Calculated properties

VPt2Si3 (space group No. 26), under biaxial strain of +2% in the (001) plane by r2SCAN => unit-cell parameter a 3.544 Å, lattice parameter b 9.278 Å, unit-cell parameter c 5.362 Å, crystal density 9.896 g/cm^3, average nearest-neighbour interatomic distance 2.444 Å, shortest Si nearest-neighbour distance 2.387 Å
MgZnTe2 (space group P3m1), +2% biaxial strain in the (0001) plane, other dimensions held by PBE => energy relative to the unstrained structure 6.424 meV/atom, average in-plane normal stress (+ tensile, − compressive) 1.591 GPa
wurtzite MgSe (space group No. 186) by r2SCAN => elastic modulus C33 77.85 GPa, elastic modulus C44 16.19 GPa, melting point 1681 K, Poisson's ratio (Voigt–Reuss–Hill average) 0.344, polycrystalline P-wave velocity 4.751 km s⁻¹, polycrystalline shear wave velocity 2.318 km s⁻¹ [experiment: MgSe (rock salt, Fm-3m): melting point = 1560 K]
Cu2ScGaO4 (space group No. 164) by r2SCAN => formation energy per atom -2.02 eV/atom
MnCoPt3Ni3 (space group P-4m2), -2.25% biaxial strain in the (001) plane, other dimensions held by PBEsol => calculated VBM–CBM gap 0.00 eV
Sc2Ge2Se5 (space group No. 164) by LDA => formation energy per atom -1.03 eV/atom
LiFe3Co2O8 (space group No. 160) by PBE+U => largest local spin magnetic moment μ_spin 4.220 μB
KGe3VO9 (space group No. 188) by PBE+U => V/N 15.1 Å3/atom